Calculated properties

## amorphous In-Zn oxide (In:Zn = 1:5), O atom (bonded to 4 Zn; 3.87 Å from the defect) at interstitial H (charge +1; as a hydroxyl; nearest metals Zn at 2.4 Å, Zn at 2.4 Å, Zn at 2.4 Å, Zn at 2.5 Å and Zn at 2.5 Å)
DFT (r2SCAN) results
remark: such values missed their lab check; a learned potential made the glass
¹⁷O quadrupole coupling C_Q (eQV_zz/h): 2.65 MHz
quadrupole asymmetry parameter η: 0.81

## Mg substituting for Ru at the Σ5 (310)[001] symmetric tilt grain boundary in CsCl-type RuAl, 1.18 solute atoms per nm²
DFT (PBEsol) results
remark: not checked against measurements
segregation energy at the most favourable site relative to the corresponding bulk RuAl site, negative if bound: -1.16 eV

## SrPd4B [Pnma], crystal structure from r2SCAN, cell edges b, a, c in order of increasing length
LAK + Boltzmann transport with a constant relaxation time results
remark: the same calculation in r2SCAN missed its lab check on Hall coefficients for a constant mean free path; the mean Hall coefficient's sign depends on the scattering that is assumed; so anisotropic that a polycrystal's value can lie far from the mean
ordinary R_H at 295 K (H ∥ a, low-field limit, negative if electron-like): 3.76 ×10⁻¹⁰ m³/C
low-field Hall coefficient R_0 for H ∥ b at T = 295 K: -5.84 ×10⁻¹⁰ m³/C
ordinary Hall resistivity per unit field ρ_H/B at 295 K for weak B along c (negative for electron-like conduction): -9.39 ×10⁻¹⁰ m³/C
orientation-averaged normal Hall coefficient at 295 K (low field, negative for n-type conduction): -3.82 ×10⁻¹⁰ m³/C

## Ru (0001), bare, reaction C2F3O2* → C2F3O* + O* at a full inhibitor layer of CF3COOH (bound by CF3COOH → C2O2F3* + ½ H2; 6.3 per nm²), 1.57 nm² of surface per supercell
optB88-vdW//r2SCAN+rVV10 results
remark: r2SCAN+rVV10 missed its lab check on layers' densities and losses
barrier height: 1.33 eV

## the reaction Si2H6* → 2 SiH3* on Cu(111)
harmonic transition-state theory on r2SCAN+rVV10//rev-vdW-DF2 results
remark: the same calculation in rev-vdW-DF2 missed its lab check on barriers; it probably has a faster way to split
log10 of the backward rate constant in site⁻¹ s⁻¹ at 300 °C and unit coverages: 9.4
log10 γ at 300 °C, γ = reaction probability per gas-surface collision: 0.0

## gaseous HfCl3(NH2), name: amidotrichlorohafnium
CCSD(T)//ωB97X-D3(BJ) results
remark: not checked against measurements
VIE: 10.50 eV
adiabatic ionization energy: 9.85 eV
EA_v: -0.09 eV
adiabatic electron affinity E_ea: 0.71 eV
anion vertical electron detachment energy (VEDE): 2.11 eV

## baddeleyite-type HfO2, H_i–Mg_Hf pair, ground-state structure at each charge state q
DD-r2SCAN results
remark: the pair may not be bound; not checked against measurements
(3−/−) transition level above the valence band: 5.21 eV
dε(-1/-3)/dP, referenced to the VBM: 23 meV/GPa
pressure dependence of the (-1/-3) level depth below E_C, d(E_C − E_T)/dP: -15 meV/GPa

## the gas-phase reaction SnI4 → SnI3 + I
a collision-limit estimate on CCSD(T)//PBE0-D3(BJ) results
remark: not checked against measurements
log10 of the upper-bound first-order rate constant (s⁻¹) in the high-pressure limit at 200 °C: -6.7
log10 of the upper-bound first-order rate constant (s⁻¹) in the high-pressure limit at 300 °C: -2.4
log10 of the upper-bound first-order rate constant (s⁻¹) in the high-pressure limit at 400 °C: 0.6

## fluorinated (-111) facet of m-HfO2 carrying 18.3 F per square nanometre, reaction HfH* + F* + H2(g) → HfH2* + HF(g) at a top Hf atom (originally bonded to already come out onto the surface, 6.3 Å from its site, and has 6 F), on a reconstructed surface, cell area 1.31 nm²
HSE06-D3(BJ)//r2SCAN+rVV10 results
remark: not checked against measurements; the surface has many rebuilt forms, and lower ones may exist; the surface is metastable, as it has a lower form
reaction energy of the ligand's uptake: 1.87 eV

## VN [P-6m2], Cu_N, chemical-potential range limited by precipitation of the pure elements or by vacancies forming spontaneously, without other compounds as competing phases
RPBE on r2SCAN geometries results
remark: not checked against measurements
dissolution energy of Cu from bulk Cu (V-rich): 5.94 eV
dissolution energy of Cu from bulk Cu (N-rich): 7.88 eV

## hexagonal GaN, V_Ga–As_N pair, overall spin moment 1 μB when the defect charge is 0, 0 μB when it is -1
hybrid DFT (HSE06) results
remark: the same atoms are lower as another defect; it has rearranged away from the named sites; the carrier changes its orbital on the way; one vibration describes it poorly; one charge is never the lowest (negative U); such barriers missed their lab check, and real ones can be far lower
nonradiative electron capture barrier in the Marcus approximation, charge state 0 before capture: 0.21 eV

## reactant complex of the gas-phase abstraction Ir(MeCp)(chd) + NH2 → Ir(cyclo[CH2CHCHCHCHCH])(MeCp) + NH3, doublet; chd: 1,3-cyclohexadiene
PBE0-D3(BJ)//ωB97X-D3(BJ) results
remark: not checked against measurements
H(298 K) − ΣH(free reactants, 298 K): -85.1 kJ/mol

## monolayer WS2 on a polar monolayer of α-In2Se3-type Al2Se3, 2×2 on √3×√3 cells, rotated by 30°, the polar layer strained to fit, the polar layer's dipole away from WS2, which lies on its sixfold side
HSE06 on r2SCAN+rVV10 geometries results
remark: not checked against measurements
valence band maximum relative to the vacuum above (at K in the supercell's folded zone): -6.126 eV
contribution of layer 1 from the bottom to the valence band maximum: 0.00 %
contribution of layer 2 from the bottom to the valence band maximum: 100 %
conduction band minimum relative to the vacuum above (at M in the supercell's folded zone): -4.715 eV
layer-projected weight of the conduction band minimum (CBM) on layer 1 from the bottom: 99 %
layer-projected weight of the conduction band minimum (CBM) on layer 2 from the bottom: 1 %

## gaseous MnI(CO)3, name: tricarbonyliodomanganese
PBE0-D3(BJ)//ωB97X-D3(BJ) results
remark: not checked against measurements; a ground state's spin is unsure
adiabatic ionization energy: 7.10 eV
adiabatic electron affinity E_ea: 2.31 eV

## the gas-phase dissociation MeN=CH2 → CH3NCH + H, parent molecule: N-methylmethanimine
PBE0-D3(BJ)//ωB97X-D3(BJ) results
remark: not checked against measurements
BDE at 0 K: 3.98 eV

## CuAl [C2/m], antisite disorder, long-range order parameter 0.90, where 1 is ordered and 0 random, atoms at rest, averaged over directions
LDA + Kubo-Greenwood on PBEsol geometries results
remark: not checked against measurements; over 15% unsure, as the sampled cells differ
ρ_0: 10.9 uOhm cm

## gaseous CF3CN, name: trifluoroacetonitrile
ωB97M-V//ωB97X-D3(BJ) results
weight of N-centered 2p orbitals in the vertical-ionization hole orbital: 49 %
weight of C-centered 2p orbitals in the vertical-ionization hole orbital: 39 %
weight of F-centered 2p orbitals in the vertical-ionization hole orbital: 8 %
hole-orbital weight outside the occupied free-atom shells (vertical ionization): 4 %
√⟨r²⟩ of the orbital emptied upon vertical ionization: 1.2 angstrom

## HfO2/SiO2 on Si0.5Ge0.5(001) strained to Si, Si atom (bonded to 4 Si at 2.34 to 2.37 Å; 1.9 Å into the Si0.5Ge0.5 from the Si0.5Ge0.5/SiO2 interface at the channel's upper face) in a stack
PBEsol ΔSCF on HSE06 geometries results
remark: atoms' shifts narrowly missed their lab check; one small model of the interface; the alloy is an ordered stand-in; the frozen core made Si's shifts 12% too large in test molecules
Si 2p core-level shift with respect to the mean binding energy in the Si0.5Ge0.5 interior: -0.15 eV
initial-state ΔBE(Si 2p) vs. mean line in the Si0.5Ge0.5 interior: -0.33 eV
final-state (relaxation) component of the Si 2p chemical shift referenced to the mean peak position inside the Si0.5Ge0.5: 0.18 eV

## GaAs [F-43m], under a constant hydrostatic pressure of 4 GPa, in shear on (111) along [11-2], other stresses relaxed, stress and strain counted from the hydrostatic state
DFT (r2SCAN) results
strain enthalpy at 21% shear strain: 93.2 meV atom⁻¹
strain enthalpy at 24.5% shear strain: 120.7 meV atom⁻¹
strain enthalpy at 28% shear strain: 149.4 meV atom⁻¹
strain enthalpy at 31.5% shear strain: 178.7 meV atom⁻¹
strain enthalpy at 35% shear strain: 208.1 meV atom⁻¹
strain enthalpy at 38.5% shear strain: 236.9 meV atom⁻¹

## alpha-Al2O3 [R-3c], Fe_i, spin-1/2 center with charge +3 and approximate inversion symmetry (C_i)
PBEsol on HSE06 geometries results
sum of Al atomic spin populations: 0.01 electrons
sum of Fe atomic spin populations: 0.89 electrons
sum of O atomic spin populations: 0.10 electrons

## the gas-phase dissociative electron attachment e⁻ + HfCl3(StBu) → HfCl3 + StBu⁻
B2GP-PLYP-D3(BJ)//ωB97X-D3(BJ) results
remark: not checked against measurements
thermodynamic threshold energy at 0 K: 2.11 eV

## AbC BaC-stacked antiparallel heterobilayer of SnSe2 on HfSe2, stacking listed bottom to top, anions in uppercase, layers strained to a common in-plane lattice constant
optB86b-vdW results
remark: not checked against measurements; sensitive to the choice of valence shells
energy measured from that of the AbC AcB stacking sequence: 10.88 meV per unit cell
vdW gap d_vdW (atomic plane to atomic plane): 3.124 angstrom

## beta-Si3N4 [P63/m], Ge on Si's site next to interstitial H, charge 0, spin 1/2, about Cs symmetry, nucleus: N with 2 Si at 1.72 Å and 1 Ge at 1.85 Å, 1.85 Å from the atom with the most spin
PBEsol on HSE06 geometries results
remark: this charge is never the stable one
a_iso(¹⁴N): 9.75 MHz
dipolar hyperfine coupling T of ¹⁴N (A∥ = A_iso + 2T): 7.67 MHz
e²Qq/h (¹⁴N): -1.79 MHz
Voronoi spin population of the atom: 0.140 electrons

## initially bare rutile TiO2(110), after replacing 5.2 O per nm² by 2 F each, 1.15 nm² cell
r2SCAN+rVV10 results
remark: sensitive to the slab's thickness
no. of broken back bonds (whole cell): 0.0